crystal, method, remark, highest occupied level relative to the bulk valence band maximum [eV], lowest unoccupied level relative to the bulk conduction band minimum [eV]
Σ11 (332)[1-10] symmetric tilt grain boundary in rock-salt MgO, DFT-PBEsol, "from thin grains and few k-points, so it can be tenths of an eV off; the two grains' band edges are offset, which narrows the gap", 0.80, -1.00
Σ77 (8-23)[11-2] symmetric tilt grain boundary in diamond-cubic Si, DFT-PBEsol, "from thin grains and few k-points, so it can be tenths of an eV off", -0.14, 0.29
the Σ27 (115)[1-10] symmetric tilt grain boundary in diamond-cubic C, DFT-PBEsol, "from thin grains and few k-points, so it can be tenths of an eV off; a lower structure may exist", -0.37, -0.16
(013) twin boundary in monoclinic HfO2, DFT-r2SCAN, "from thin grains and few k-points, so it can be tenths of an eV off; a lower structure may exist; may depend on the cell's size", 0.27, 0.00
the Σ13 (431)[-111] symmetric tilt grain boundary in diamond-cubic Ge, DFT-r2SCAN, "from thin grains and few k-points, so it can be tenths of an eV off", -0.07, 0.10
symmetric [010] tilt grain boundary on the (101) plane in rutile TiO2, DFT-r2SCAN, "from thin grains and few k-points, so it can be tenths of an eV off; may depend on the cell's size; a lower structure may exist", -0.06, 0.07
the (401)[010] symmetric tilt grain boundary in rutile SnO2, DFT-PBEsol, "from thin grains and few k-points, so it can be tenths of an eV off; the two grains' band edges are offset, which narrows the gap; a lower structure may exist", 0.36, 0.03
β-Ga2O3 twin boundary with twin plane (001), DFT-r2SCAN, "from thin grains and few k-points, so it can be tenths of an eV off; the two grains' band edges are offset, which narrows the gap", -0.04, 0.18